| crystal | system | theory | remark | E_b (>0 bound) vs. interstitial H at 5.7 Å in a-Si3N4, E_F = E_VBM(Al0.25Ga0.75N) [eV] |
|---|---|---|---|---|
| a Si dangling bond (backed by three N) with added H near the interface of Si3N4 on the polar faces of Al0.25Ga0.75N | 5.1 Å into the amorphous Si3N4 from interface 2, the N face, (000-1), of Al0.25Ga0.75N against Si3N4 | r2SCAN | one site in one model; a lower structure may be missing; a form with H as a separate proton is probably lower; not checked against measurements | -1.22 |